First-principles data

compound	symmetry	system	theory	result	experimental value
Ni<sub>3</sub>Sr<sub>4</sub>C<sub>5</sub>	C2/m	-	r²SCAN	volume 17.7 Å³/atom	-
SnBa<sub>2</sub>S<sub>4</sub>(110) slab	P2<sub>1</sub>/c	-	r²SCAN	ionization energy 4.68 eV	-
PtBaI<sub>6</sub>	R-3	-	G0W0@HSE06	least direct gap by G0W0 from HSE06 2.65 eV; excess of the least direct gap over the band gap by G0W0 from HSE06 0.11 eV	-
AuSeO<sub>3</sub>	P-1	-	vdW-DF3-opt2	calculated least direct gap 1.14 eV	-
ZnBe2Te3	Imm2	(010) surface	r²SCAN	ionization energy 5.49 eV	-
orthorhombic copper zinc silicon selenide	-	-	derived from DFT (r²SCAN)	band gap of the r2SCAN run from which G0W0 starts 0.90 eV	-
KLi<sub>2</sub>O<sub>3</sub>H<sub>3</sub>	Cmcm	-	the RPA on the volume (on r²SCAN's orbitals)	volume by the RPA 9.85 Å³ per atom	-
RhCr<sub>3</sub>N	Pm-3m	-	r²SCAN	volume 12.1 Å³/atom	-
Fe3Ni13	P-6m2	-	r²SCAN	energy of formation -0.08 eV/atom	-
Al<sub>8</sub>Mn<sub>4</sub>Ca	I4/mmm	-	r²SCAN	density 3.81 g/cm³; energy above competing phases 16 meV/atom; cohesive energy 3.66 eV/atom; states at Fermi level 0.44 per eV per atom	-
NaInO2	R-3m	-	r²SCAN	volume 12.4 Å³/atom	-
CaAl<sub>2</sub>O<sub>4</sub> (monocalcium aluminate)	P2<sub>1</sub>/m	-	r²SCAN	energy of formation -3.33 eV/atom	CaAl2O4 (P21/c): formation enthalpy -3.4369 eV/atom (298 K)
chalcopyrite magnesium silicon arsenide	-	-	diffusion Monte Carlo on cohesion (with LDA's fixed nodes, against r²SCAN+rVV10)	correction by diffusion Monte Carlo to the cohesive energy -0.17 eV per atom	-
MoTeSe(0001) slab	P-3m1	-	r²SCAN+rVV10	surface energy 0.19 J/m2	-
MnFe5	P4/mmm	(101) surface	r²SCAN	surface energy 2.30 J/m2	-
manganese nickel nitride antiperovskite	-	-	r²SCAN	net moment 0.00 μB/atom	-